triclinic BiNbO4, Gd on the Nb site (site 2 of 2), 1 out of 4 / DFT (PBEsol) / substitution energy 1.43 eV